Computed values

A C atom (in CH4AlO; bonded to 3 H and Al) of the adsorbed product of the step O-AlMe2* + H2O → O-AlMe(OH)* + CH4 (earlier: AlMe3 monomer binds at O-H and loses Me as CH4) on a-HfO₂ with OH coverage of 6.7 nm⁻² (coverage 0.84 per nm²) was studied in r2SCAN ΔSCF on r2SCAN+rVV10 geometries (remark: its lab check passed, but had no case like this; one small patch, and a learned potential made the glass; the product may have lower forms), where its C 1s BE (vs. E_vac of the adsorbate-free surface, one-point calibration to experiment) equals 288.14 eV. Within HSE06 ΔSCF on r2SCAN+rVV10 geometries, a C atom (in a molecule with no bond to the surface; bonded to 2 H and 2 C; one of 2 alike) of intact adsorbed BuOH on (101) face of alpha-cristobalite SiO₂ with 2.4 O-bound trimethylsilyl groups and 2.4 OH groups per square nanometre (coverage 0.61 per nm²) (remark: its lab check passed, but had no case like this; one of several forms of this termination) is found to have a C 1s BE (vs. E_vac of the adsorbate-free surface, one-point calibration to experiment) of 289.43 eV.